Compound	Space group	Case	Method	Remark	Result
In2Cu3Pd4	C2/m, #12	(010) surface, 6.0 Å film	r²SCAN	doubtful	DOS within ~0.2 eV of E_F 0.472 states/eV per atom
Al2NaKSi2	P4mm, #99	neutral Na vacancy, 48-atom cell, from the pure elements	LDA	doubtful: it includes the strain energy of another functional's geometry	E_form 0.87 eV
CsGaSe2	C2	neutral Cs vacancy, 32-atom cell, from the pure elements	SCAN+rVV10	doubtful: it includes the strain energy of another functional's geometry	E_form 4.08 eV
Bi2Sr2O5	Pnma, #62	-	r2SCAN+D3(BJ)-ATM	-	computed largest energy gap near the Fermi level 2.662 eV; computed electronic gap between occupied and empty levels 2.662 eV
WNb2HfC4	Cm, #8	-	r²SCAN	-	DOS within ~0.4 eV of E_F 0.325 states/eV per atom; Hill-averaged shear modulus G_H 210.8 GPa; isotropic Young's modulus in the Voigt–Reuss–Hill (VRH) scheme 515.9 GPa; isotropic Poisson ratio (VRH) 0.224; longitudinal acoustic velocity (polycrystalline average) 7.339 km/s; transverse wave speed c_T in a polycrystalline solid 4.380 km/s
Zr3Pd4SbPAs2	Fmm2	-	PBEsol	-	formation enthalpy -0.73 eV per atom
Au2BaGeTe4	I222, #23	(010) surface, 7.9 Å film	optPBE-vdW	-	EA 4.44 eV
Al2Ru	I4/mmm, #139	Na dopant on a Ru site, 1 in 9	PET-OMat-S (machine-learned potential)	-	substitution energy E_sub 4.40 eV
RuFe3Be4Si4	Imm2, #44	-	SevenNet-0 (machine-learned potential)	-	formation enthalpy -0.41 eV per atom
W5CrN6	P3m1	neutral W-on-Cr antisite, 48-atom cell	PBEsol	-	DOS within ~0.4 eV of E_F 0.645 states/eV per atom; electron spin polarization in an energy window around E_F 0.95 %; total magnetization of the cell 4.628 μ_B; highest spin magnetic moment among all atomic sites 1.227 μ_B
NaICl2	P63/mmc	-	vdW-DF3-opt2	doubtful: it includes the strain energy of another functional's geometry	formation enthalpy -1.20 eV per atom
La3NTeSe	P21/m, #11	(010) surface, 6.3 Å film	PBEsol	-	DOS within ~0.2 eV of E_F 0.749 states/eV per atom
RhRuCa2O6	C2/m, #12	-	r²SCAN	-	DOS within ~0.2 eV of E_F 0.618 states/eV per atom; highest spin magnetic moment among all atomic sites 0.000 μ_B
UV2O6	P-31m	neutral V vacancy, 27-atom cell, from the pure elements	HSE06	doubtful: it includes the strain energy of another functional's geometry	E_form 6.56 eV
Al2CuNi2Ti	Amm2, #38	(010) surface, 8.5 Å film	LDA	-	workfunction 4.58 eV
Ag2Cu3Al8	Cmmm	(110) surface, 6.8 Å film	r²SCAN	doubtful	DOS within ~0.2 eV of E_F 0.353 states/eV per atom
HfCu2Se3	P21/m, #11	atomically thin sheet, 2 layers	r2SCAN+D3(BJ)-ATM	-	EA 4.34 eV
trigonal potassium hexahydridosilicate	-	neutral Si vacancy, 54-atom cell, from the pure elements	PET-OMat-S (machine-learned potential)	-	E_form 1.74 eV
SnAg2Te3	Cmc21, #36	(110) surface, 13.5 Å film	PBEsol	-	EA 4.61 eV
Ni2LaSi2	P4/nmm, #129	neutral La vacancy, 30-atom cell	r²SCAN	-	DOS within ~0.4 eV of E_F 0.578 states/eV per atom
ScHfPt4In2	P-6m2	W substituting for Hf, 1 in 4	HSE06	-	DOS within ~0.4 eV of E_F 0.402 states/eV per atom
Sr2Ag	-	(101) film, about 10 Å thick	SOGGA	-	workfunction 2.57 eV
Pd3Ti3Ge2Si	P-62m, #189	-	SevenNet-l3i5 (machine-learned potential)	without LO-TO splitting	highest-frequency Γ mode without LO–TO splitting 346 1/cm
Sn4GeS4Se6	Cm, #8	atomically thin sheet, 2 layers	HISS	-	EA 5.39 eV